Calculated properties

[r²SCAN+rVV10] orthorhombic BiThN2I in #63: formation energy = -1.02 eV per atom